crystal & space group & system & theory & remark & log10 of the permeability in atoms/(m s) (100 °C) & log10 of the permeability in atoms/(m s) (400 °C) & log10 of the permeability in atoms/(m s) (800 °C) \\
\hline
Co (cobalt) & Fm-3m & bromine hopping between interstitial positions, ferromagnetic, on the way Br takes a site of Co and pushes that atom out, under 1 bar each of HBr and H2, as if the solution stayed dilute and no compound formed & RPBE + harmonic transition-state theory & not checked against measurements; the small cell strains the interstitial, raising its energy; the small cell strains the saddle, raising its energy; one saddle of the network is mostly a move of host atoms, with an assumed prefactor & -80.4 & -36.4 & -15.9 \\
TaN (tantalum nitride) & P-62m & bromine hopping between interstitial positions, Br on the N site with that atom kicked out in the ground state, along the fastest diffusion direction, [001], at 1 bar Br$_2$, assuming a dilute solution and no compound formation & RPBE + harmonic transition-state theory on rescaled r2SCAN geometries and vibrations & not checked against measurements; the small cell strains the interstitial, raising its energy; the small cell strains the saddle, raising its energy; one saddle of the network is mostly a move of host atoms, with an assumed prefactor; a lower path may have been missed & -150.3 & -75.5 & -40.9 \\